Calculated properties

Calculations on an O atom (bonded to 2 In, 1 Ga and 1 Zn; 3.28 Å from the defect) at an O vacancy (charge +2; the missing O was bonded to 2 In and 1 Ga; nearest metals In at 1.9 Å, In at 2.5 Å, Ga at 2.7 Å, Ga at 3.4 Å and In at 3.8 Å) in a-InGaZnO4 at a low density of 4.75 g/cm³ with LAK on r²SCAN geometries (remark: such values missed their lab check; a learned potential made the glass) yield a quadrupole coupling C_Q of ¹⁷O of 1.53 MHz.